Calculated properties

reaction CH<sub>3</sub>CH(CH<sub>3</sub>)OH* → CH<sub>3</sub>CH(CH<sub>2</sub>)OH* + H* on Ru(0001) precovered with 1.3 hfac per nm², 1.59 nm² cell, hfac: hexafluoroacetylacetonate by r²SCAN+rVV10//rev-vdW-DF2 (remark: the same calculation in rev-vdW-DF2 missed its lab check on clean surfaces' barriers) => intrinsic activation energy of the surface step, from the adsorbed reactant 0.58 eV
Ir(cyclo[C(CH<sub>2</sub>)CHCHCHCH])(cod)* → Ir(cod)* + cyclo[C(CH<sub>2</sub>)CHCHCHCH]* on Ir(100), cod: 1,5-cyclooctadiene by RPBE//rev-vdW-DF2 (remark: an adsorbate's ring lies on the surface, and has nearly left its metal) => intrinsic activation energy of the surface step, from the adsorbed reactant 0.15 eV
*CH<sub>3</sub>CH<sub>2</sub>OH → *CH<sub>2</sub>CH<sub>2</sub>OH + *H on CH<sub>2</sub>CHCH<sub>2</sub>*-precovered Mo(110), 2.7 CH<sub>2</sub>CHCH<sub>2</sub>* nm⁻², surface cell area 1.12 nm² by rev-vdW-DF2 (remark: this method missed its lab check on clean surfaces' barriers) => intrinsic activation energy of the surface step, from the adsorbed reactant 0.69 eV, reverse activation energy relative to the separately adsorbed products 1.05 eV, transition-state destabilization relative to the clean surface, both energies referenced to the gas (positive = less stable) 0.31 eV
reaction Rh(EtCp)(CO)2* → Rh(EtCp)(CO)* + CO* on Rh(111) precovered with 7.6 CO per nm², surface cell area 1.57 nm² by optB88-vdW//rev-vdW-DF2 (remark: the same calculation in rev-vdW-DF2 missed its lab check on clean surfaces' barriers) => intrinsic activation energy of the surface step, from the adsorbed reactant 0.06 eV, transition-state destabilization relative to the clean surface, both energies referenced to the gas (positive = less stable) 0.37 eV